| formula | symmetry | method | result |
|---|---|---|---|
| Ti4RhPd | Cmmm | r²SCAN | field gradient Vzz (Rh) -6.06 ×10²¹ V/m²; field gradient's asymmetry (Rh) 0.03; field gradient Vzz (Pd) -5.49 ×10²¹ V/m²; field gradient's asymmetry (Pd) 0.01; quadrupole coupling size (Pd) 87.7 MHz; highest NQR line (Pd) 26.3 MHz |
| Ba2NiRuO6 | P63/mmc | r2SCAN+U | nearest neighbours (Ru–O) 1.89 Å; nearest neighbours (Ni–O) 1.98 Å; nearest neighbours (Ba–O) 2.79 Å |